Computed values

With r2SCAN+rVV10, we obtain for the (101) surface of CuPtSbS₂ [Pnma, No. 62] a surface energy of 0.67 J m⁻².
Calculations on the (110) surface of LiMgPdSb [F-43m, No. 216] with PBEsol yield a surface energy of 0.61 J m⁻².
With r2SCAN, we obtain for the (01-15) surface of Tb₄CuS₃ [R-3m, No. 166] a surface energy of 0.94 J m⁻².
With r2SCAN+rVV10, we obtain for the (320) surface of ZnHfN2 [Pna21] (remark: may be polar) a surface energy of 2.18 J m⁻².
With r2SCAN, we obtain for the (100) surface of LiHf₇N₈ [Fm-3m, No. 225] a surface energy of 1.55 J m⁻².
Calculations on the (01-11) surface of LiY₃Zn₂ [P-3m1, No. 164] with r2SCAN yield a surface energy of 1.09 J m⁻².
Calculations on the (321) surface of PbMg₁₂Cd₃Te₁₆ [I-43m, No. 217] with r2SCAN (remark: may be polar) yield a surface energy of 0.47 J m⁻².
Calculations on the (100) surface of SrRh₃P₂ [C2/m, No. 12] with r2SCAN yield a surface energy of 1.20 J m⁻².
Calculations on the (10-1) surface of eta2-CuAl with r2SCAN yield a surface energy of 1.45 J m⁻².
Calculations on the (116) surface of MgGeAs₂ (magnesium germanium arsenide) [I-42d, No. 122] with PBEsol yield a surface energy of 0.68 J m⁻².
Calculations on the (021) surface of Zr2TiSnO8 [P2] with r2SCAN yield a surface energy of 1.42 J m⁻².
Calculations on the (11-23) surface of Nb₃Mo₃SnSi [R3, No. 146] with r2SCAN yield a surface energy of 2.48 J m⁻².
Calculations on the (114) surface of RbAuSn₃ [I4mm, No. 107] with r2SCAN yield a surface energy of 0.43 J m⁻².
Calculations on the (211) surface of CdNi₂O₄ [I4₁/amd, No. 141] with r2SCAN+U+rVV10 (remark: may be polar) yield a surface energy of 1.39 J m⁻².
With r2SCAN+rVV10, we obtain for the (201) surface of S₂O₅F₂ [P-42₁c, No. 114] a surface energy of 0.13 J m⁻².
Calculations on the (211) surface of ErCu4Ag [F-43m] with r2SCAN+rVV10 yield a surface energy of 1.89 J m⁻².
Calculations on the (110) surface of BaSrBiInO₆ [F-43m, No. 216] with r2SCAN yield a surface energy of 1.10 J m⁻².
Calculations on the (011) surface of VFe₄ [Fmmm, No. 69] with r2SCAN yield a surface energy of 2.68 J m⁻².
With r2SCAN, we obtain for the (0001) surface of KCu₄Sb₂ [R-3m, No. 166] a surface energy of 0.41 J m⁻².
Calculations on the (001) surface of Zr₂Zn₂In [Cmmm, No. 65] with r2SCAN yield a surface energy of 1.77 J m⁻².
Calculations on the (010) surface of Y₇Rh₂Te₂ [Imm2, No. 44] with r2SCAN yield a surface energy of 0.86 J m⁻².
With r2SCAN, we obtain for the (010) surface of Ca5Ge3O11 [P-1] a surface energy of 0.83 J m⁻².
With r2SCAN+U, we obtain for the (011) surface of Mn₃(BO₃)₂ (manganese orthoborate) [Pnnm, No. 58] a surface energy of 0.63 J m⁻².
With r2SCAN+rVV10, we obtain for the (10-1) surface of Sc₆N₅ [C2/m, No. 12] a surface energy of 1.58 J m⁻².
Calculations on the (0001) surface of Sc₄AgZn₃ [R-3m, No. 166] with r2SCAN yield a surface energy of 1.42 J m⁻².
With r2SCAN+rVV10, we obtain for the (10-14) surface of NaLuTe₂ [R-3m, No. 166] a surface energy of 0.45 J m⁻².
With r2SCAN+U, we obtain for the (211) surface of Sr₂CoNbO₆ [Fm-3m, No. 225] (spin-restricted) a surface energy of 1.73 J m⁻².
With r2SCAN, we obtain for the (110) surface of Cu8As [Cmcm] a surface energy of 1.09 J m⁻².
With r2SCAN+rVV10, we obtain for the (310) surface of Bi2MgS4 [Fd-3m] a surface energy of 0.52 J m⁻².
Calculations on the (001) surface of Na2CdGeS4 [I-4] with r2SCAN yield a surface energy of 0.44 J m⁻².
Calculations on the (10-11) surface of InSbSe [R-3m, No. 166] with r2SCAN+rVV10 yield a surface energy of 0.03 J m⁻².
Calculations on the (120) surface of Cs₂CdTe₂ [Ibam, No. 72] with r2SCAN+rVV10 yield a surface energy of 0.23 J m⁻².